Computed values

When an O atom (bonded to 3 In and 1 Zn; 3.93 Å from the defect) at an O vacancy holding two H (charge +2; as one H on metal and a hydroxyl; the missing O was bonded to 2 Ga and 1 Zn; nearest metals Ga at 1.8 Å, Ga at 1.9 Å, Zn at 2.5 Å, Zn at 3.9 Å and Ga at 3.9 Å) in amorphous-phase InGaZnO<sub>4</sub> is calculated with LAK on r2SCAN geometries (remark: such values missed their lab check; a learned potential made the glass), the NQCC C_Q for ¹⁷O is -2.25 MHz.